DFT results

With harmonic transition-state theory on RPBE//rev-vdW-DF2, we obtain for the elementary step HCHO* → CH2* + O* on O-covered Ru(0001) with 11.8 preadsorbed O atoms per nm² (1.02 nm² cell) (remark: the barrier may be too high, as the path starts above the reactants' lowest state; the layer rearranges into a higher form than its reference, and a lower one may exist; the reactant is unbound in this method, so this means little) a log10 of the forward rate constant in s⁻¹ (200 °C) of -1.2, a log10 of the forward rate constant in s⁻¹ (300 °C) of 1.3 and a log10 of the forward rate constant in s⁻¹ (400 °C) of 3.1.

Calculations on the reaction AlH2(N(CH3)3)* → AlH(N(CH3)3)* + H* on Al/Ru-terminated RuAl(110) with harmonic transition-state theory on r2SCAN+rVV10//rev-vdW-DF2 (remark: the same calculation in rev-vdW-DF2 missed its lab check on barriers; the slab's lower magnetic state isn't used) yield a log10 of the forward rate constant in s⁻¹ (200 °C) of 13.0, a log10 of the forward rate constant in s⁻¹ (300 °C) of 13.1, a log10 of the forward rate constant in s⁻¹ (400 °C) of 13.1 and a log10 of the backward rate constant in s⁻¹ (300 °C, per site at unit coverages) of 12.4.

With harmonic transition-state theory on r2SCAN+rVV10//rev-vdW-DF2, we obtain for the reaction Rh(acac)(cod)* → Rh(acac)* + cod* on Rh(111) precovered with 15.9 Zn per nm² (1.57 nm² cell, acac: acetylacetonate, cod: 1,5-cyclooctadiene) (remark: the same calculation in rev-vdW-DF2 missed its lab check on clean surfaces' barriers; only an estimate, as no saddle converged; the slab's lower magnetic state isn't used; may be too fast, as any rise to the separated fragments isn't counted) a log10 of the forward rate constant in s⁻¹ (200 °C) of 0.3, a log10 of the forward rate constant in s⁻¹ (300 °C) of 2.8, a log10 of the forward rate constant in s⁻¹ (400 °C) of 4.5 and a log10 of the reaction probability per collision from the gas (300 °C) of -6.5.

With harmonic transition-state theory on rev-vdW-DF2, we obtain for the reaction Ir(Me-amd)(CO)2* → Ir(CO)2* + Me-amd* on Ir(111) precovered with 5.6 CO per nm² (1.61 nm² cell, Me-amd: N,N'-dimethylacetamidinate) (remark: this method missed its lab check on clean surfaces' barriers; a lower path may have been missed; DFT didn't follow the whole path; may be too fast, as any rise to the separated fragments isn't counted) a log10 of the forward rate constant in s⁻¹ (200 °C) of 3.0, a log10 of the forward rate constant in s⁻¹ (300 °C) of 4.6, a log10 of the forward rate constant in s⁻¹ (400 °C) of 5.6 and a log10 of the reaction probability per collision from the gas (300 °C, if the layer doesn't block it) of 0.0.

With harmonic transition-state theory on rev-vdW-DF2, we obtain for the reaction Hf(MeCp)(NH3)* → Hf(MeCp)* + NH3* on Hf/N-terminated HfN(100) (remark: this method missed its lab check on barriers) a log10 of the forward rate constant in s⁻¹ (200 °C) of 5.5, a log10 of the forward rate constant in s⁻¹ (300 °C) of 7.0, a log10 of the forward rate constant in s⁻¹ (400 °C) of 8.0 and a log10 of the backward rate constant in s⁻¹ (300 °C, per site at unit coverages) of 4.6.

With harmonic transition-state theory on r2SCAN+rVV10//rev-vdW-DF2, we obtain for the elementary step cyclo[C(CHCH2)CHCHCHCH]_ads → cyclo[C(CHCH2)CCHCHCH]_ads + H_ads at the Al-terminated NiAl(100) surface (remark: the same calculation in rev-vdW-DF2 missed its lab check on barriers) a log10 of the forward rate constant in s⁻¹ (200 °C) of -8.7, a log10 of the forward rate constant in s⁻¹ (300 °C) of -4.9, a log10 of the forward rate constant in s⁻¹ (400 °C) of -2.2 and a log10 of the backward rate constant in s⁻¹ (300 °C, per site at unit coverages) of -2.6.

Calculations on Mo(PF3)6* → Mo(PF3)5* + PF3* on Mo(110) with 1.7 PF3/nm² preadsorbed (1.75 nm² cell) with harmonic transition-state theory on r2SCAN+rVV10//rev-vdW-DF2 (remark: the same calculation in rev-vdW-DF2 missed its lab check on clean surfaces' barriers; a lower path, on which other bonds change too, may exist; only an estimate, as no saddle converged; may be too fast, as any rise to the separated fragments isn't counted) yield a log10 of the forward rate constant in s⁻¹ (200 °C) of 0.9, a log10 of the forward rate constant in s⁻¹ (300 °C) of 2.9, a log10 of the forward rate constant in s⁻¹ (400 °C) of 4.4 and a log10 of the reaction probability per collision from the gas (300 °C, if the layer doesn't block it) of -7.9.

Calculations on the reaction Ti(N(CH3)2)2Cl2* → Ti(N(CH3)2)2Cl* + Cl* on Si-terminated C54-TiSi2(111) precovered with 13.9 H per nm² (1.36 nm² cell) with harmonic transition-state theory on RPBE//rev-vdW-DF2 (remark: the surface itself rearranges; may include a further rebuilding of the surface; may be too fast, as any rise to the separated fragments isn't counted; the reactant is unbound in this method, so this means little) yield a log10 of the forward rate constant in s⁻¹ (200 °C) of -2.6, a log10 of the forward rate constant in s⁻¹ (300 °C) of -0.1 and a log10 of the forward rate constant in s⁻¹ (400 °C) of 1.7.